Within PET-MAD-S 1.6 (machine-learned potential), neutral S on the Se site (S<sub>Se</sub>) in NbWS<sub>2</sub>Se<sub>2</sub> in P-6m2 (24-atom cell, from the pure elements) (remark: doubtful: it includes the strain energy of another functional's geometry) is found to have a formation energy of -0.54 eV.
Within PW91, a neutral O interstitial in ferroelectric LiNbO3 in R3c (40-atom cell, from the pure elements) (remark: doubtful: it includes the strain energy of another functional's geometry) is found to have a formation energy of 1.49 eV.
Neutral N on the C site (N<sub>C</sub>) in Hf<sub>2</sub>Ti<sub>3</sub>CN<sub>4</sub> in R3m (40-atom cell, from the pure elements) was studied in r2SCAN, where its formation energy equals -1.81 eV.
Neutral vanadium on the Hf site (site 2 of 2) in Hf<sub>2</sub>TiVO<sub>8</sub> (hafnium titanium vanadium oxide) in P1 (36-atom cell, from the pure elements) was studied in r2SCAN (remark: doubtful), where its formation energy equals 3.02 eV.